First-principles data

Ta8Mn (space group I4/mmm)
functional: r2SCAN
mean Bader charge (Ta): 0.05 e
mean Bader charge (Mn): -0.37 e

Sr2Pd4ZnSn3 (space group P-4m2)
functional: r2SCAN
mean Bader basin volume (Sr): 19.4 Å³
mean Bader basin volume (Pd): 24.2 Å³
mean Bader basin volume (Zn): 17.4 Å³
mean Bader basin volume (Sn): 24.0 Å³